Calculated properties

compound, symmetry, functional, remark, result
PtSiSb, Pbca, HSE06 + spin-orbit coupling, -, undoped Seebeck coefficient at 300 K in the density-of-states scattering model 396 μV/K; undoped Seebeck coefficient at 600 K in the density-of-states scattering model 71 μV/K; undoped Seebeck coefficient at 900 K in the density-of-states scattering model -7 μV/K
cubic ordered ZnTe0.75Se0.25, P-43m, r2SCAN + spin-orbit coupling, -, undoped Seebeck coefficient at 900 K in the density-of-states scattering model -724 μV/K
orthorhombic Cu2HgS2Se2Si, Fmm2, r2SCAN + spin-orbit coupling, "The undoped crystal's own electrons and holes change the coefficient by 10 μV/K or more up to 10¹⁸ per cm³ at 600 K and up to 10¹⁹ at 900 K, and the second set's often at heavier doping and lower temperature too. Those values, of which some even have their sign reversed, hang on the gap, and on giving electrons and holes the same relaxation time. r2SCAN usually makes a gap too narrow. HSE06 gives these bands a gap of 1.30 eV", undoped Seebeck coefficient at 300 K in the density-of-states scattering model -890 μV/K; undoped Seebeck coefficient at 600 K in the density-of-states scattering model -420 μV/K; undoped Seebeck coefficient at 900 K in the density-of-states scattering model -261 μV/K
Ba7In2Se6F8, C2/m, r2SCAN + spin-orbit coupling, -, undoped Seebeck coefficient at 900 K in the density-of-states scattering model -945 μV/K
CuAuGa2S4, I-4, r2SCAN + spin-orbit coupling, "The undoped crystal's own electrons and holes change the coefficient by 10 μV/K or more up to 10¹⁹ per cm³ at 900 K, and the second set's often at heavier doping and lower temperature too. Those values hang on the gap, and on giving electrons and holes the same relaxation time. r2SCAN usually makes a gap too narrow. HSE06 gives these bands a gap of 1.59 eV", undoped Seebeck coefficient at 600 K in the density-of-states scattering model -631 μV/K; undoped Seebeck coefficient at 900 K in the density-of-states scattering model -404 μV/K
orthorhombic CaGe2Pt, Immm, HSE06 + spin-orbit coupling, -, undoped Seebeck coefficient at 300 K in the density-of-states scattering model -5 μV/K; undoped Seebeck coefficient at 600 K in the density-of-states scattering model -9 μV/K; undoped Seebeck coefficient at 900 K in the density-of-states scattering model -10 μV/K
trigonal HgSSn, P3m1, r2SCAN + spin-orbit coupling, "The undoped crystal's own electrons and holes change the coefficient by 10 μV/K or more up to 10¹⁹ per cm³ at 600 K and up to 10¹⁹ at 900 K, and the second set's often at heavier doping and lower temperature too. Those values, of which some even have their sign reversed, hang on the gap, and on giving electrons and holes the same relaxation time. r2SCAN usually makes a gap too narrow. HSE06 gives these bands a gap of 0.62 eV", undoped Seebeck coefficient at 300 K in the density-of-states scattering model -417 μV/K; undoped Seebeck coefficient at 600 K in the density-of-states scattering model -196 μV/K; undoped Seebeck coefficient at 900 K in the density-of-states scattering model -118 μV/K
cubic GeNbRh, F-43m, HSE06 + spin-orbit coupling, -, undoped Seebeck coefficient at 900 K in the density-of-states scattering model -716 μV/K
Al6C3N2, R-3m, r2SCAN + spin-orbit coupling, "The undoped crystal's own electrons and holes change the coefficient by 10 μV/K or more up to 10²⁰ per cm³ at 300 K, up to 10²¹ at 600 K and up to 10²¹ at 900 K, and the second set's often at heavier doping and lower temperature too. Those values, of which some even have their sign reversed, hang on the gap, and on giving electrons and holes the same relaxation time. r2SCAN can close a real gap. HSE06 gives these bands a gap of 0.40 eV", undoped Seebeck coefficient at 300 K in the density-of-states scattering model -133 μV/K; undoped Seebeck coefficient at 600 K in the density-of-states scattering model -122 μV/K; undoped Seebeck coefficient at 900 K in the density-of-states scattering model -115 μV/K
hexagonal-diamond Ge, -, r2SCAN + spin-orbit coupling, "The undoped crystal's own electrons and holes change the coefficient by 10 μV/K or more up to 10¹⁹ per cm³ at 300 K, up to 10¹⁹ at 600 K and up to 10²⁰ at 900 K, and the second set's often at heavier doping and lower temperature too. Those values, of which some even have their sign reversed, hang on the gap, and on giving electrons and holes the same relaxation time. r2SCAN can close a real gap. HSE06 gives these bands a gap of 0.29 eV", undoped Seebeck coefficient at 300 K in the density-of-states scattering model -72 μV/K; undoped Seebeck coefficient at 600 K in the density-of-states scattering model -98 μV/K; undoped Seebeck coefficient at 900 K in the density-of-states scattering model -84 μV/K
NaCl-type ErP, -, r2SCAN + spin-orbit coupling, "The undoped crystal's own electrons and holes change the coefficient by 10 μV/K or more up to 10²⁰ per cm³ at 300 K, up to 10²¹ at 600 K and up to 10²¹ at 900 K, and the second set's often at heavier doping and lower temperature too. Those values, of which some even have their sign reversed, hang on the overlap, and on giving electrons and holes the same relaxation time. r2SCAN can close a real gap. In the DFT code and without spin-orbit coupling, HSE06 gives these bands no gap", undoped Seebeck coefficient at 300 K in the density-of-states scattering model -5 μV/K; undoped Seebeck coefficient at 600 K in the density-of-states scattering model -10 μV/K; undoped Seebeck coefficient at 900 K in the density-of-states scattering model -15 μV/K
TlC3H2S, P-1, r2SCAN + spin-orbit coupling, -, undoped Seebeck coefficient at 900 K in the density-of-states scattering model -769 μV/K